Computed values

- AlGaIn₃P₅ [Pm, no. 6]: SOGGA formation energy referenced to the R3m phases of In₃Al₂P₅ and In₃Ga₂P₅ 0.671 meV per atom
- Al₃GaIn₆P₁₀ [Pm, no. 6]: PBE0-1/3 (remark: doubtful: it includes the strain energy of another functional's geometry) formation energy referenced to the R3m phases of In₃Al₂P₅ and In₃Ga₂P₅ 0.124 meV per atom